Formula	System	Theory	Remark	Mo self-force constant along the softest principal axis [eV/Å²]	on-site force constant of Mo along the intermediate principal axis [eV/Å²]	Largest eigenvalue of the on-site force-constant matrix of Mo [eV/Å²]
bixbyite indium(III) oxide	molybdenum replacing indium, In site (C2), charge +2, total moment 1 μB	PBEsol	the force constants are rough; sensitive to a small gap between the defect's levels	27.1	30.3	33.3